Within DFT-r2SCAN, NbNiGe in Pnma is found to have an average on-site force constant of Nb of 180 N/m, an average on-site force constant of Ni of 148 N/m and an average on-site force constant of Ge of 222 N/m.
Within DFT-r2SCAN, Cu2MgSiTeSe3 in Cm is found to have an average on-site force constant of Cu of 61 N/m, an average on-site force constant of Mg of 82 N/m, an average on-site force constant of Si of 209 N/m, an average on-site force constant of Te of 139 N/m and an average on-site force constant of Se of 137 N/m.
BaCaAgBi in F-43m was studied in r2SCAN+rVV10, where its average on-site force constant of Ba equals 66 N/m, its average on-site force constant of Ca equals 35 N/m, its average on-site force constant of Ag equals 16 N/m and its average on-site force constant of Bi equals 63 N/m.
Bi2Sn2Te5 in P-3m1 was studied in r2SCAN+rVV10, where its average on-site force constant of Bi equals 67 N/m, its average on-site force constant of Sn equals 45 N/m and its average on-site force constant of Te equals 63 N/m.
MnC10O2N8H8 in P-1 was studied in r2SCAN+rVV10, where its average on-site force constant of Mn equals 131 N/m, its average on-site force constant of C equals 860 N/m, its average on-site force constant of O equals 315 N/m, its average on-site force constant of N equals 663 N/m and its average on-site force constant of H equals 226 N/m.
Ru2ZrGe in Fm-3m was studied in DFT-r2SCAN, where its average on-site force constant of Ru equals 202 N/m, its average on-site force constant of Zr equals 248 N/m and its average on-site force constant of Ge equals 127 N/m.
Within DFT-r2SCAN, Ca3SeS2 in P-3m1 is found to have an average on-site force constant of Ca of 85 N/m, an average on-site force constant of Se of 94 N/m and an average on-site force constant of S of 88 N/m.
Within DFT-r2SCAN, potassium hexafluoroosmate(V) in R-3 is found to have an average on-site force constant of K of 25 N/m, an average on-site force constant of Os of 936 N/m and an average on-site force constant of F of 168 N/m.
Within r2SCAN+U, columbite-type nickel niobate is found to have an average on-site force constant of Ni of 179 N/m, an average on-site force constant of Nb of 507 N/m and an average on-site force constant of O of 228 N/m.
Within DFT-r2SCAN, Ta3SiC in Cmcm is found to have an average on-site force constant of Ta of 267 N/m, an average on-site force constant of Si of 234 N/m and an average on-site force constant of C of 272 N/m.
TiSi2O6 in C2/c was studied in DFT-r2SCAN, where its average on-site force constant of Ti equals 418 N/m, its average on-site force constant of Si equals 731 N/m and its average on-site force constant of O equals 349 N/m.
Within DFT-r2SCAN, Ba3Sr2CaO6 in C2/m is found to have an average on-site force constant of Ba of 99 N/m, an average on-site force constant of Sr of 109 N/m, an average on-site force constant of Ca of 94 N/m and an average on-site force constant of O of 73 N/m.